First-principles data

We ran DFT-PBEsol on the band of the bend of OH bonded to Si (mixed with the motion of the slab's own bonds; the higher in wavenumber of 2 such; one mode per cell) at the reacting site before the step O-H* + SiPh(OMe)3 → O-SiPh(OMe)2* + MeOH on amorphous SiO2 with 4.1 OH per nm² (1.5 nm² cell) (remark: not checked against measurements; one small patch, and a learned potential made the glass; less sure, as it couples to atoms that were held) and found that its out-of-plane IR intensity per cell is 76 km/mol.

We ran DFT-r2SCAN on anatase TiO2 (I41/amd) with Cl on 1.56% of the O sites (9.1×10²⁰ cm⁻³) (periodic array of neutral dopants, at the undoped r2SCAN lattice, site symmetry m, no spin-orbit coupling) (remark: not checked against measurements; another form is close in energy, and other methods may prefer it) and found that its folding-corrected band slope dE/dk at the Fermi surface relative to the undoped band's is 0.93, its retained spectral weight (unfolded band, Fermi surface) is 92 %, its Cl-projected weight of the band at EF is 0.1 % and its Fermi-surface band character from the original atom on the dopant site, before substitution is 0.1 %.

When S_N–V_N in BN in F-43m (charge +1, spin 1/2, about Cs symmetry, nucleus: B with 4 N at 1.55 to 1.57 Å, 2.45 Å from the atom with the most spin, mean of 2 alike) is calculated with r2SCAN on HSE06 geometries (remark: a lower, rearranged state exists; in a test radical the isotropic part was over 25% off the all-electron value), the ¹¹B isotropic HFCC is 9.18 MHz and the dipolar hyperfine coupling T of ¹¹B (A∥ = a_iso + 2T) is 1.05 MHz.

We ran harmonic transition-state theory on r2SCAN+rVV10//rev-vdW-DF2 on the reaction Ir(MeCp)(cod)* → Ir(cyclo[C(CH2)CHCHCHCH])(cod)* + H* on Ir(111) precovered with 5.0 O per nm² (1.61 nm² cell, cod: 1,5-cyclooctadiene) (remark: the same calculation in rev-vdW-DF2 missed its lab check on clean surfaces' barriers; may be too fast, as any rise to the separated fragments isn't counted) and found that its log₁₀ of the forward rate constant kf (s⁻¹) at 200 °C is 8.0, its log₁₀ of the forward rate constant kf (s⁻¹) at 300 °C is 8.9 and its log₁₀ of the forward rate constant kf (s⁻¹) at 400 °C is 9.5.

When Al_Y–V_O in cubic Y2O3 (charge 0, on the Y site with 6 O at 2.25 to 2.33 Å, atom: O with 1 Al at 1.84 Å and 3 Y at 2.31 to 2.42 Å, 1.8 Å from the defect) is calculated with HSE06 ΔSCF on r2SCAN geometries (remark: such values missed their lab check), the change in oxygen 1s binding energy from its perfect-crystal value is 0.16 eV.

When Si on P's site in zinc-blende GaP in F-43m (charge 0, spin 1/2, about Cs symmetry, nucleus: Ga with 3 P at 2.34 to 2.36 Å and 1 Si at 2.45 Å, 2.45 Å from the atom with the most spin) is calculated with r2SCAN on HSE06 geometries (remark: probably depends on the cell's size; sensitive to the k-mesh; the isotropic part lacks core polarization; in a test radical the isotropic part was over 25% off the all-electron value), the gallium-69 contact hyperfine constant is 24.2 MHz and the dipolar hyperfine coupling T(⁶⁹Ga) (A∥ = A_iso + 2T) is 29.5 MHz.

When an O atom (bonded to 2 In and 1 Ga; to 3 In and 1 Ga without the defect; 2.88 Å from the defect) at an O vacancy holding one H (charge -1; as H on metal; the missing O was bonded to 1 In and 2 Ga; nearest metals Ga at 1.7 Å, In at 2.0 Å, Ga at 3.0 Å, Ga at 3.5 Å and Ga at 3.5 Å) in amorphous In-Ga mixed oxide with a molar In-to-Ga ratio of 1:1 is calculated with LAK on r2SCAN geometries (remark: such values missed their lab check; a learned potential made the glass; it may ionize in a larger cell; metals trap two of the electrons, and in HSE06 such forms are almost never as stable as charge +1; includes a lasting rearrangement of the glass), the oxygen-17 quadrupolar coupling C_Q is 2.47 MHz.

We ran r2SCAN ΔSCF on r2SCAN+rVV10 geometries on a W atom (in Cl3W; bonded to 3 Cl, and to 4 Ta of the surface) of the adsorbed product of the step WCl4* → WCl3* + Cl* (earlier: WCl5 dissociates at its bond to Cl) on bare Ta(110) (coverage 0.81 per nm²) (remark: its lab check passed, but had no case like this; its calibration, in a metal, may not carry over; the product may have lower forms; less sure for a transition metal in a compound) and found that its W 4f7/2 core-level binding energy relative to EF (calibrated against one experimental peak) is 30.79 eV.